Computed values

Calculations on a C monovacancy complexed with a Si monovacancy in 4H-silicon carbide (4H polytype, charge +1, spin 3/2, on the hexagonal site of C and the hexagonal site of Si, about C3v symmetry, nucleus: C with 3 Si at 1.84 to 1.85 Å, with the most spin, mean of 3 alike) with r2SCAN on HSE06 geometries (remark: a state with opposed spins is lower; not HSE06's ground state; in a test radical the isotropic part was over 25% off the all-electron value) yield an A$_{iso}$(¹³C) of 52.6 MHz and a ¹³C anisotropic hyperfine parameter b (A∥ = a + 2b) of 21.6 MHz.
Calculations on the vacancy in cubic C (carbon) (Fd$\bar{3}$m) (charge -1, spin 3/2, about Td symmetry, nucleus: C with 4 C at 1.54 to 1.55 Å, 2.44 Å from the atom with the most spin, mean of 12 alike) with DD-PBE0 on HSE06 geometries yield an A$_{iso}$(¹³C) of 10.4 MHz, a ¹³C anisotropic hyperfine parameter b (A∥ = a + 2b) of 1.44 MHz and a ∫(ρ↑ − ρ↓) dV over the atom's Voronoi cell of 0.032 electrons.